Relaxed structures from a DFT study of a vacancy of O in BeO (P63mc)

They can include metastable forms and reference structures, such as a clean host or a free molecule. Learned potentials proposed many of the starting structures, and made any amorphous part.

A periodic cell (Be112O111, charge -1, net moment 1 μB), relaxed in HSE06:
223
Lattice="-1.3454 -11.6513 4.3706 -9.4176 -6.9908 -4.3706 9.4176 2.3303 -8.7411" pbc="T T T"
O 0.001 -7.768 -11.46
O -1.344 -5.439 -11.459
O 1.346 -5.438 -11.464
O 2.708 -3.114 -11.456
Be 0.008 -6.212 -10.918
Be 1.359 -3.881 -10.921
O -1.342 -13.205 -9.274
O -0.002 -10.88 -9.275
O 1.341 -8.556 -9.275
O -1.346 -8.548 -9.277
O 2.672 -6.257 -9.29
O -2.691 -6.217 -9.278
O 0.001 -6.216 -9.271
O 1.305 -3.881 -9.291
O 5.394 -1.536 -9.286
Be 5.294 -3.154 -8.878
Be -2.694 -7.775 -8.751
Be -1.341 -14.758 -8.739
Be 0.005 -12.435 -8.733
Be -1.35 -10.103 -8.746
Be 1.343 -10.102 -8.74
Be 0.002 -7.765 -8.743
Be 2.691 -7.773 -8.742
Be -4.035 -5.439 -8.746
Be -1.337 -5.439 -8.746
Be 1.386 -5.416 -8.734
Be 3.898 -5.29 -8.693
Be 2.764 -3.311 -8.7
Be 4.03 -0.806 -8.748
Be 6.725 -0.784 -8.743
Be 8.075 1.552 -8.739
O -1.345 -14.757 -7.095
O -2.688 -12.427 -7.088
O 0.007 -12.437 -7.084
O 2.694 -12.428 -7.096
O -4.035 -10.098 -7.092
O -1.345 -10.104 -7.091
O 1.344 -10.105 -7.089
O 4.036 -10.101 -7.089
O -5.378 -7.767 -7.093
O -2.691 -7.773 -7.098
O -0.002 -7.773 -7.089
O 2.685 -7.78 -7.084
O 5.384 -7.778 -7.084
O -4.035 -5.436 -7.097
O -1.345 -5.437 -7.094
O 1.34 -5.442 -7.072
O 6.726 -5.441 -7.087
O -0.01 -3.105 -7.086
O 5.364 -3.118 -7.125
O 8.07 -3.108 -7.091
O 4.033 -0.777 -7.089
O 6.727 -0.781 -7.092
O 4.041 -5.486 -7.026
O 2.656 -3.082 -7.03
Be -2.686 -15.536 -6.554
Be -4.034 -13.204 -6.558
Be -1.339 -13.208 -6.552
Be -5.38 -10.874 -6.558
Be -2.691 -10.875 -6.556
Be 0.003 -10.887 -6.552
Be 2.691 -10.884 -6.554
Be 1.344 -8.552 -6.555
Be -4.036 -8.545 -6.557
Be -1.345 -8.55 -6.559
Be 4.035 -8.546 -6.555
Be -5.381 -6.214 -6.56
Be -2.686 -6.218 -6.567
Be 0.001 -6.216 -6.557
Be -1.346 -3.883 -6.559
Be 4.012 -3.9 -6.614
Be 6.704 -3.882 -6.58
Be 2.682 -1.55 -6.552
Be 5.372 -1.575 -6.581
Be 8.07 -1.556 -6.558
Be 6.728 0.77 -6.558
Be 1.364 -13.233 -6.523
Be 2.689 -6.223 -6.542
Be 5.382 -6.225 -6.548
Be 1.34 -3.881 -6.544
O -5.384 -15.535 -4.906
O -2.699 -15.535 -4.906
O -6.726 -13.203 -4.905
O -4.037 -13.203 -4.905
O -1.35 -13.202 -4.902
O 1.355 -13.231 -4.891
O -5.379 -10.872 -4.905
O -2.693 -10.872 -4.903
O 0.001 -10.883 -4.903
O 2.69 -10.879 -4.904
O 5.387 -10.872 -4.904
O 1.343 -8.551 -4.902
O -6.722 -8.54 -4.904
O -4.036 -8.541 -4.906
O -1.345 -8.55 -4.907
O 4.036 -8.548 -4.901
O 6.731 -8.546 -4.903
O -5.376 -6.211 -4.919
O -2.68 -6.22 -4.927
O -0.001 -6.219 -4.902
O 2.684 -6.223 -4.887
O 5.39 -6.222 -4.889
O -1.347 -3.884 -4.907
O 1.336 -3.887 -4.889
O 4.034 -3.886 -4.904
O 6.723 -3.885 -4.912
O 5.379 -1.559 -4.914
O 2.688 -1.543 -4.892
Be -6.73 -14.757 -4.373
Be -4.036 -14.757 -4.374
Be -1.345 -14.756 -4.373
Be 0.02 -12.457 -4.369
Be -5.38 -12.425 -4.371
Be -2.688 -12.425 -4.37
Be -6.724 -10.094 -4.369
Be -4.037 -10.09 -4.363
Be -1.343 -10.104 -4.37
Be 1.346 -10.108 -4.371
Be 4.035 -10.105 -4.372
Be -8.068 -7.765 -4.366
Be -5.377 -7.754 -4.356
Be -2.691 -7.768 -4.371
Be -0.001 -7.772 -4.37
Be 2.689 -7.773 -4.367
Be 5.384 -7.771 -4.367
Be -6.713 -5.441 -4.357
Be -4.022 -5.43 -4.403
Be -1.345 -5.439 -4.373
Be 1.342 -5.44 -4.365
Be 4.037 -5.435 -4.379
Be 6.729 -5.437 -4.371
Be -0.002 -3.106 -4.368
Be 2.694 -3.108 -4.379
Be 5.373 -3.113 -4.383
Be 4.037 -0.779 -4.375
O -3.986 -5.409 -2.797
O -8.072 -17.088 -2.723
O -6.73 -14.756 -2.725
O -4.037 -14.754 -2.725
O -8.074 -12.428 -2.72
O -5.382 -12.426 -2.72
O -2.694 -12.422 -2.718
O -0.008 -12.421 -2.714
O -6.725 -10.098 -2.725
O -4.04 -10.087 -2.713
O -1.348 -10.095 -2.719
O 1.344 -10.099 -2.718
O 4.037 -10.101 -2.719
O -2.688 -7.765 -2.725
O 0 -7.769 -2.718
O 2.69 -7.771 -2.715
O 5.382 -7.771 -2.716
O -5.379 -7.747 -2.712
O -1.334 -5.435 -2.724
O 1.347 -5.438 -2.714
O 4.037 -5.438 -2.717
O -2.683 -3.098 -2.725
O 0.002 -3.104 -2.717
O 2.692 -3.106 -2.717
O 1.346 -0.774 -2.715
Be -8.073 -15.535 -2.185
Be -5.382 -15.53 -2.195
Be -9.423 -13.205 -2.186
Be -6.728 -13.203 -2.186
Be -4.037 -13.201 -2.186
Be -1.346 -13.203 -2.185
Be -8.07 -10.872 -2.184
Be -5.381 -10.867 -2.182
Be -2.698 -10.864 -2.181
Be -0.005 -10.874 -2.186
Be 2.691 -10.882 -2.19
Be -6.717 -8.534 -2.178
Be -4.052 -8.513 -2.153
Be -1.353 -8.54 -2.183
Be 1.343 -8.547 -2.185
Be 4.037 -8.548 -2.186
Be -2.695 -6.209 -2.192
Be -0.001 -6.213 -2.184
Be 2.693 -6.214 -2.186
Be -4.034 -3.89 -2.191
Be -1.345 -3.883 -2.187
Be 1.347 -3.882 -2.186
Be 0.001 -1.552 -2.183
Be 2.694 -1.552 -2.184
Be -5.308 -6.166 -2.121
O -5.379 -15.523 -0.556
O -9.412 -17.863 -0.533
O -8.069 -15.537 -0.536
O -6.727 -13.205 -0.536
O -4.035 -13.201 -0.536
O -1.348 -13.201 -0.531
O -5.382 -10.879 -0.532
O -2.696 -10.866 -0.532
O -0.004 -10.871 -0.532
O 2.69 -10.874 -0.536
O -4.058 -8.52 -0.519
O -1.35 -8.542 -0.534
O 1.342 -8.544 -0.535
O -2.674 -6.212 -0.546
O 0.003 -6.213 -0.533
O -1.34 -3.881 -0.536
O 1.348 -3.882 -0.534
O 0.003 -1.552 -0.533
Be -6.725 -14.76 0.001
Be -4.036 -14.756 -0.002
Be -5.381 -12.426 0.001
Be -2.693 -12.419 0
Be -0.001 -12.425 0.003
Be -4.052 -10.066 0.003
Be -1.352 -10.091 0
Be 1.343 -10.098 -0.002
Be -2.72 -7.757 -0.004
Be -0.008 -7.766 -0.001
Be -1.355 -5.436 -0.002
Be 1.344 -5.436 0
Be 0.001 -3.106 0.001
O -2.688 -12.427 1.652
O -1.344 -10.097 1.654
O 0 -7.768 1.65
Be -4.034 -13.205 2.186
Be -2.691 -10.875 2.186
Be 0.001 -10.872 2.189
Be -1.35 -8.54 2.185

A periodic cell (Be112O111, charge +2), relaxed in HSE06:
223
Lattice="-1.3454 -11.6513 4.3706 -9.4176 -6.9908 -4.3706 9.4176 2.3303 -8.7411" pbc="T T T"
O 0 -7.766 -11.46
O -1.344 -5.437 -11.46
O 1.35 -5.434 -11.458
O 2.685 -3.104 -11.476
Be -0.004 -6.215 -10.926
Be 1.338 -3.889 -10.943
O -1.346 -13.204 -9.274
O -0.004 -10.873 -9.276
O 1.337 -8.551 -9.278
O -1.347 -8.542 -9.277
O -2.691 -6.214 -9.272
O 0.008 -6.209 -9.273
O 2.698 -6.212 -9.275
O 1.351 -3.879 -9.274
O 5.383 -1.56 -9.273
Be -1.358 -14.755 -8.742
Be -0.009 -12.418 -8.742
Be -1.344 -10.093 -8.736
Be 1.34 -10.106 -8.741
Be -2.687 -7.765 -8.737
Be -0.006 -7.769 -8.738
Be 2.663 -7.825 -8.739
Be -1.35 -5.44 -8.74
Be 1.334 -5.444 -8.723
Be 6.763 -0.723 -8.738
Be 4.036 -5.842 -8.604
Be 2.34 -2.904 -8.603
Be 5.733 -2.904 -8.603
O -1.342 -14.76 -7.087
O -2.689 -12.429 -7.088
O 0.003 -12.43 -7.087
O 2.691 -12.433 -7.087
O -4.038 -10.1 -7.095
O -1.346 -10.098 -7.09
O 1.346 -10.099 -7.09
O 4.035 -10.098 -7.089
O -5.382 -7.763 -7.074
O -2.689 -7.769 -7.091
O 0 -7.768 -7.09
O 2.69 -7.765 -7.095
O 5.381 -7.765 -7.095
O -4.04 -5.44 -7.074
O -1.345 -5.437 -7.091
O 1.345 -5.438 -7.086
O 4.036 -5.441 -7.108
O 6.727 -5.437 -7.086
O 0.002 -3.109 -7.095
O 2.687 -3.104 -7.107
O 5.385 -3.104 -7.107
O 8.07 -3.107 -7.095
O 4.036 -0.775 -7.083
O 6.724 -0.777 -7.093
Be -2.698 -15.535 -6.561
Be -4.038 -13.205 -6.555
Be -1.349 -13.203 -6.56
Be 1.346 -13.195 -6.572
Be -5.381 -10.878 -6.555
Be -2.69 -10.876 -6.556
Be -0.002 -10.869 -6.56
Be 2.69 -10.87 -6.555
Be -4.028 -8.551 -6.566
Be -1.345 -8.546 -6.556
Be 1.338 -8.549 -6.551
Be -5.381 -6.213 -6.566
Be -2.684 -6.218 -6.566
Be -0.01 -6.221 -6.551
Be -1.354 -3.886 -6.553
Be 4.036 -3.884 -6.562
Be 6.726 0.788 -6.55
Be 4.035 -8.551 -6.549
Be 2.661 -6.228 -6.526
Be 5.411 -6.228 -6.526
Be 1.318 -3.903 -6.526
Be 6.754 -3.902 -6.527
Be 2.694 -1.519 -6.525
Be 5.378 -1.519 -6.525
Be 8.078 -1.549 -6.55
O -5.384 -15.537 -4.901
O -2.7 -15.538 -4.908
O -6.724 -13.205 -4.906
O -4.036 -13.205 -4.905
O -1.343 -13.206 -4.9
O 1.344 -13.211 -4.903
O -5.381 -10.875 -4.904
O -2.689 -10.876 -4.904
O -0.001 -10.864 -4.906
O 2.691 -10.883 -4.901
O 5.383 -10.864 -4.907
O -6.734 -8.554 -4.912
O -4.029 -8.553 -4.912
O -1.345 -8.541 -4.904
O 1.347 -8.544 -4.905
O 4.034 -8.544 -4.905
O 6.724 -8.541 -4.905
O -2.68 -6.214 -4.911
O 0.003 -6.214 -4.904
O 2.691 -6.214 -4.904
O 5.381 -6.213 -4.904
O -1.343 -3.883 -4.904
O 1.347 -3.885 -4.904
O 4.036 -3.884 -4.93
O 6.726 -3.884 -4.904
O 2.693 -1.552 -4.9
O 5.379 -1.553 -4.9
O -5.382 -6.214 -4.821
Be -5.382 -17.087 -4.367
Be -6.728 -14.757 -4.373
Be -4.048 -14.756 -4.372
Be -1.409 -14.753 -4.368
Be -5.381 -12.431 -4.372
Be -2.701 -12.425 -4.37
Be -0.036 -12.374 -4.367
Be 2.691 -12.414 -4.351
Be -6.729 -10.112 -4.374
Be -4.033 -10.111 -4.374
Be -1.351 -10.088 -4.37
Be 1.347 -10.09 -4.366
Be 4.034 -10.091 -4.366
Be 6.731 -10.089 -4.369
Be -8.079 -7.772 -4.378
Be -5.381 -7.837 -4.425
Be -2.683 -7.771 -4.378
Be 0.002 -7.768 -4.368
Be 2.69 -7.77 -4.363
Be 5.377 -7.77 -4.364
Be -3.976 -5.402 -4.424
Be -1.332 -5.435 -4.372
Be 1.345 -5.44 -4.361
Be 4.036 -5.438 -4.365
Be 6.728 -5.438 -4.361
Be 0 -3.105 -4.366
Be 2.691 -3.109 -4.367
Be 5.381 -3.108 -4.367
Be 4.036 -0.77 -4.359
Be -5.381 -6.214 -2.811
O -8.068 -17.091 -2.703
O -6.727 -14.755 -2.721
O -4.035 -14.757 -2.721
O -8.072 -12.428 -2.721
O -5.381 -12.426 -2.718
O -2.689 -12.428 -2.721
O 0.003 -12.428 -2.722
O -6.727 -10.094 -2.717
O -4.036 -10.094 -2.717
O -1.345 -10.096 -2.719
O 1.346 -10.097 -2.717
O 4.036 -10.097 -2.717
O -5.382 -7.774 -2.735
O -2.696 -7.764 -2.717
O -0.001 -7.768 -2.718
O 2.69 -7.767 -2.718
O 5.38 -7.767 -2.719
O -4.031 -5.434 -2.735
O -1.348 -5.439 -2.717
O 1.346 -5.438 -2.719
O 4.037 -5.435 -2.724
O -2.693 -3.108 -2.717
O -0.001 -3.108 -2.718
O 2.692 -3.11 -2.725
O 1.344 -0.779 -2.721
Be -8.071 -15.526 -2.196
Be -5.382 -15.525 -2.197
Be -9.409 -13.207 -2.183
Be -6.725 -13.203 -2.188
Be -4.037 -13.203 -2.187
Be -1.352 -13.201 -2.18
Be -8.076 -10.879 -2.191
Be -5.381 -10.879 -2.192
Be -2.686 -10.877 -2.191
Be 0.001 -10.863 -2.18
Be 2.691 -10.859 -2.177
Be -6.735 -8.549 -2.202
Be -4.027 -8.549 -2.202
Be -1.34 -8.545 -2.186
Be 1.346 -8.542 -2.182
Be 4.034 -8.541 -2.182
Be -2.683 -6.219 -2.202
Be 0.007 -6.217 -2.191
Be 2.693 -6.214 -2.184
Be -4.037 -3.874 -2.201
Be -1.342 -3.882 -2.191
Be 1.346 -3.887 -2.186
Be -0.001 -1.556 -2.186
Be 2.683 -1.561 -2.195
O -9.429 -17.866 -0.541
O -8.077 -15.524 -0.541
O -5.377 -15.524 -0.541
O -6.728 -13.204 -0.533
O -4.034 -13.202 -0.533
O -1.342 -13.207 -0.536
O -5.381 -10.873 -0.53
O -2.682 -10.88 -0.537
O 0.002 -10.873 -0.531
O 2.691 -10.875 -0.527
O -4.043 -8.542 -0.533
O -1.354 -8.539 -0.532
O 1.344 -8.547 -0.53
O -2.696 -6.209 -0.533
O 0.009 -6.218 -0.537
O -1.347 -3.884 -0.53
O 1.345 -3.886 -0.534
O -0.001 -1.553 -0.533
Be -8.132 -17.053 -0.054
Be -6.727 -14.749 -0.007
Be -4.027 -14.748 -0.003
Be -5.381 -12.438 0.001
Be -2.684 -12.436 0
Be -0.004 -12.426 0.004
Be -4.009 -10.155 0.002
Be -1.339 -10.098 0
Be 1.347 -10.096 0.003
Be -2.68 -7.774 0.017
Be 0.005 -7.772 0
Be -1.281 -5.432 0.002
Be 1.358 -5.44 -0.001
Be 0.01 -3.103 0.001
O -1.346 -10.097 1.649
O -0.001 -7.767 1.65
O -2.69 -12.428 1.65
Be -4.035 -13.199 2.18
Be -2.685 -10.88 2.188
Be -0.006 -10.88 2.175
Be -1.334 -8.55 2.189

A periodic cell (Be112O111, charge +1, net moment 1 μB), relaxed in HSE06:
223
Lattice="-1.3454 -11.6513 4.3706 -9.4176 -6.9908 -4.3706 9.4176 2.3303 -8.7411" pbc="T T T"
O 0.001 -7.767 -11.462
O -1.344 -5.437 -11.462
O 1.348 -5.436 -11.46
O 2.693 -3.108 -11.464
Be -0.003 -6.215 -10.928
Be 1.339 -3.889 -10.935
O -1.345 -13.205 -9.276
O 0 -10.875 -9.277
O -1.345 -8.543 -9.277
O 1.345 -8.545 -9.277
O -2.689 -6.214 -9.276
O 0.006 -6.211 -9.276
O 2.696 -6.21 -9.276
O 1.352 -3.881 -9.276
O 5.381 -1.56 -9.276
Be -1.349 -14.757 -8.744
Be -0.002 -12.425 -8.744
Be -1.344 -10.096 -8.74
Be 1.344 -10.101 -8.742
Be -2.688 -7.766 -8.741
Be -0.001 -7.768 -8.741
Be 2.682 -7.793 -8.739
Be 4.036 -5.604 -8.684
Be -1.347 -5.438 -8.742
Be 1.341 -5.44 -8.733
Be 2.546 -3.023 -8.683
Be 5.526 -3.023 -8.684
Be 6.745 -0.756 -8.739
O -1.341 -14.759 -7.09
O -2.689 -12.429 -7.091
O 0.003 -12.431 -7.09
O 2.691 -12.431 -7.089
O -4.037 -10.099 -7.095
O -1.345 -10.099 -7.092
O 1.346 -10.099 -7.091
O 4.036 -10.099 -7.091
O -5.381 -7.767 -7.09
O -2.69 -7.768 -7.093
O 0 -7.768 -7.091
O 2.69 -7.767 -7.093
O 5.382 -7.767 -7.093
O -4.036 -5.437 -7.089
O -1.345 -5.437 -7.092
O 1.346 -5.437 -7.09
O 4.036 -5.441 -7.101
O 6.727 -5.437 -7.09
O 0 -3.108 -7.093
O 2.688 -3.105 -7.101
O 5.385 -3.105 -7.101
O 8.073 -3.107 -7.093
O 4.036 -0.776 -7.089
O 6.727 -0.776 -7.093
Be -2.693 -15.535 -6.559
Be -4.037 -13.204 -6.557
Be -1.347 -13.204 -6.559
Be 1.347 -13.196 -6.564
Be -5.381 -10.876 -6.558
Be -2.691 -10.875 -6.558
Be -0.001 -10.872 -6.559
Be 2.691 -10.871 -6.557
Be -4.033 -8.547 -6.564
Be -1.345 -8.545 -6.558
Be 1.342 -8.547 -6.555
Be 4.036 -8.548 -6.554
Be -5.381 -6.214 -6.567
Be -2.689 -6.216 -6.563
Be -0.005 -6.218 -6.555
Be -1.35 -3.885 -6.556
Be 4.036 -3.884 -6.567
Be 8.076 -1.552 -6.554
Be 6.727 0.782 -6.555
Be 2.676 -6.223 -6.543
Be 5.396 -6.223 -6.544
Be 1.331 -3.892 -6.544
Be 6.742 -3.892 -6.544
Be 2.691 -1.536 -6.544
Be 5.382 -1.536 -6.544
O -5.382 -15.535 -4.906
O -2.692 -15.535 -4.907
O -6.726 -13.204 -4.907
O -4.036 -13.204 -4.907
O -1.345 -13.205 -4.904
O 1.346 -13.211 -4.905
O -5.381 -10.874 -4.906
O -2.691 -10.874 -4.906
O 0 -10.873 -4.906
O 2.691 -10.88 -4.905
O 5.382 -10.873 -4.906
O -6.728 -8.546 -4.909
O -4.035 -8.546 -4.909
O -1.346 -8.543 -4.906
O 1.346 -8.545 -4.906
O 4.036 -8.545 -4.906
O 6.727 -8.543 -4.906
O -5.381 -6.214 -4.897
O -2.689 -6.214 -4.908
O 0.001 -6.214 -4.905
O 2.691 -6.214 -4.907
O 5.382 -6.214 -4.907
O -1.345 -3.884 -4.906
O 1.346 -3.884 -4.907
O 4.036 -3.884 -4.922
O 6.727 -3.884 -4.907
O 2.691 -1.553 -4.907
O 5.382 -1.553 -4.907
Be -5.381 -17.087 -4.373
Be -6.727 -14.757 -4.374
Be -4.041 -14.757 -4.373
Be -1.372 -14.753 -4.369
Be -5.381 -12.429 -4.373
Be -2.696 -12.426 -4.372
Be -0.018 -12.407 -4.368
Be 2.691 -12.422 -4.362
Be -6.727 -10.102 -4.375
Be -4.036 -10.102 -4.375
Be -1.348 -10.094 -4.372
Be 1.346 -10.095 -4.37
Be 4.036 -10.096 -4.37
Be 6.729 -10.094 -4.372
Be -8.074 -7.769 -4.377
Be -5.381 -7.786 -4.406
Be -2.687 -7.769 -4.377
Be 0.001 -7.768 -4.371
Be 2.691 -7.769 -4.369
Be 5.381 -7.769 -4.369
Be -4.02 -5.428 -4.406
Be -1.341 -5.436 -4.373
Be 1.345 -5.439 -4.368
Be 4.036 -5.437 -4.371
Be 6.728 -5.438 -4.368
Be -0.001 -3.106 -4.37
Be 2.691 -3.108 -4.372
Be 5.381 -3.108 -4.372
Be 4.036 -0.774 -4.37
O -8.072 -17.089 -2.719
O -6.727 -14.757 -2.722
O -4.036 -14.757 -2.722
O -8.071 -12.427 -2.721
O -5.381 -12.426 -2.721
O -2.691 -12.427 -2.721
O 0.001 -12.427 -2.722
O -6.726 -10.094 -2.719
O -4.037 -10.094 -2.719
O -1.346 -10.096 -2.721
O 1.346 -10.097 -2.72
O 4.037 -10.097 -2.72
O -5.381 -7.765 -2.724
O -2.693 -7.766 -2.719
O -0.001 -7.767 -2.72
O 2.691 -7.767 -2.721
O 5.382 -7.767 -2.721
O -4.038 -5.439 -2.723
O -1.349 -5.439 -2.719
O 1.345 -5.437 -2.721
O 4.037 -5.436 -2.724
O -2.693 -3.11 -2.719
O -0.001 -3.108 -2.721
O 2.692 -3.108 -2.725
O 1.345 -0.778 -2.722
Be -5.381 -6.214 -2.43
Be -8.071 -15.532 -2.193
Be -5.381 -15.531 -2.194
Be -9.413 -13.206 -2.186
Be -6.726 -13.204 -2.189
Be -4.036 -13.204 -2.188
Be -1.349 -13.203 -2.184
Be -8.073 -10.876 -2.189
Be -5.381 -10.877 -2.189
Be -2.689 -10.875 -2.189
Be 0 -10.869 -2.185
Be 2.691 -10.867 -2.184
Be -6.734 -8.548 -2.194
Be -4.028 -8.548 -2.194
Be -1.342 -8.545 -2.187
Be 1.346 -8.543 -2.186
Be 4.036 -8.543 -2.186
Be -2.683 -6.219 -2.194
Be 0.003 -6.215 -2.189
Be 2.692 -6.214 -2.187
Be -4.037 -3.875 -2.194
Be -1.343 -3.883 -2.189
Be 1.346 -3.885 -2.188
Be 0 -1.555 -2.188
Be 2.688 -1.556 -2.193
O -9.419 -17.865 -0.538
O -8.073 -15.533 -0.538
O -5.38 -15.533 -0.538
O -6.727 -13.205 -0.535
O -4.035 -13.205 -0.535
O -1.345 -13.205 -0.536
O -5.381 -10.874 -0.534
O -2.689 -10.875 -0.536
O 0 -10.874 -0.535
O 2.691 -10.874 -0.534
O -4.041 -8.541 -0.535
O -1.351 -8.541 -0.535
O 1.344 -8.544 -0.535
O -2.696 -6.211 -0.535
O 0.002 -6.214 -0.536
O -1.345 -3.884 -0.534
O 1.346 -3.884 -0.536
O 0.001 -1.553 -0.535
Be -8.087 -17.08 -0.035
Be -6.727 -14.755 -0.007
Be -4.033 -14.756 -0.004
Be -5.381 -12.433 -0.001
Be -2.689 -12.431 -0.001
Be -0.002 -12.427 -0.001
Be -4.027 -10.123 0.002
Be -1.343 -10.098 -0.001
Be 1.346 -10.097 -0.002
Be -2.685 -7.77 0.008
Be 0.002 -7.769 -0.002
Be -1.318 -5.432 0.002
Be 1.351 -5.438 -0.002
Be 0.005 -3.105 -0.001
O -2.691 -12.429 1.649
O -1.346 -10.098 1.649
O 0 -7.767 1.649
Be -4.035 -13.203 2.182
Be -2.687 -10.878 2.185
Be -0.002 -10.876 2.178
Be -1.339 -8.547 2.186
